r²SCAN run on C3Hf2Zr (P-3m1, #164), (10-10) surface, top layer C (out of HfC), then Hf (out of HfC) and ZrC finished: isotropic part of the surface stress tensor (positive for tension) = -0.4 N/m
r²SCAN run on YbPtSb (F-43m), (100) surface, ending in half a plane of Pt over YbSb finished: E_surf = 1.05 J m⁻²
r²SCAN run on Fe4SnTi (F-43m, #216), (110) surface, top layer half a layer of Fe, then TiFe2Sn finished: E_surf = 1.95 J m⁻²
r2SCAN with HSE06 band edges run on GaO4V (C2/m, #12), Ga-on-vanadium antisite, at the defect's most favorable μ limit (remark: further charges may be stable) finished: defect formation energy of the 0 charge state for EF at the valence band edge = 3.89 eV, defect formation energy of the -1 charge state for EF at the valence band edge = 4.85 eV, defect formation energy of the -2 charge state for EF at the valence band edge = 6.64 eV